{"compound": "InSiTe₃", "space_group": "P-31m, no. 162", "method": "HSE06", "theoretical widest gap near the Fermi level [eV]": 0.974, "theoretical gap between filled and empty levels [eV]": 0.974}
{"compound": "chalcopyrite cadmium germanium phosphide", "space_group": "I-42d, no. 122", "system": "Co substituting for Ge (Co_Ge), 1 in 8", "measured": "undoped CdGeP2 (I-42d): band gap 1.8 eV", "method": "HSE06", "remark": "doubtful", "theoretical widest gap near the Fermi level [eV]": 0.590}
{"compound": "ScY₅N₆", "space_group": "C2/m, no. 12", "system": "Hf substituting for Y (Hf_Y) (site 3 of 3), 1 in 15", "method": "OFR2", "theoretical widest gap near the Fermi level [eV]": 0.233, "theoretical gap between filled and empty levels [eV]": 0.000}
{"compound": "Tl3TiOF5", "space_group": "P1", "system": "Sb substituting for Ti, 1 in 4", "method": "PBE0", "theoretical widest gap near the Fermi level [eV]": 1.946, "theoretical gap between filled and empty levels [eV]": 1.871, "net spin moment of the cell [μB]": 1, "largest spin moment on one atom [μB]": 0.176}
{"compound": "spinel GeCu₂O₄", "system": "Co substituting for Cu (Co_Cu), 1 in 8", "method": "r²SCAN+rVV10", "remark": "not the ground state", "theoretical widest gap near the Fermi level [eV]": 0.267, "theoretical gap between filled and empty levels [eV]": 0.267}
{"compound": "ZrNa₂Ge₂O₇", "space_group": "P-1, no. 2", "method": "GW (G₀W₀@r²SCAN)", "theoretical widest gap near the Fermi level [eV]": 6.245, "theoretical gap between filled and empty levels [eV]": 6.245}
{"compound": "In₂AgTe₃I", "space_group": "P1, no. 1", "system": "neutral Te antisite on the I site (Te_I), 28-atom cell", "method": "HSE06", "theoretical widest gap near the Fermi level [eV]": 0.847, "theoretical gap between filled and empty levels [eV]": 0.288, "net spin moment of the cell [μB]": 1, "largest spin moment on one atom [μB]": 0.374}
{"compound": "Nb₂SrBa₃O₉", "space_group": "P-3m1, no. 164", "system": "Sn substituting for Nb (Sn_Nb), 1 in 4", "method": "r²SCAN+D3(BJ)-ATM", "theoretical widest gap near the Fermi level [eV]": 3.232, "theoretical gap between filled and empty levels [eV]": 0.000}
{"compound": "TaRb₂FrTe₄", "space_group": "I-42m, no. 121", "system": "neutral Rb vacancy (V_Rb), 32-atom cell", "method": "HSE06", "theoretical widest gap near the Fermi level [eV]": 2.069, "theoretical gap between filled and empty levels [eV]": 0.000}
{"compound": "Be2CdZn2Se5", "space_group": "R3m", "system": "neutral Se interstitial, 40-atom cell", "method": "DSH", "theoretical widest gap near the Fermi level [eV]": 2.836, "theoretical gap between filled and empty levels [eV]": 2.836}
{"compound": "Cd5ZnS2Se4", "space_group": "P31m", "method": "mBJ", "theoretical widest gap near the Fermi level [eV]": 2.283, "theoretical gap between filled and empty levels [eV]": 2.283}
{"compound": "BaMgLaRuO6", "space_group": "I-4", "method": "HSE06", "remark": "not the ground state", "theoretical widest gap near the Fermi level [eV]": 2.270, "theoretical gap between filled and empty levels [eV]": 2.270, "largest spin moment on one atom [μB]": 1.827}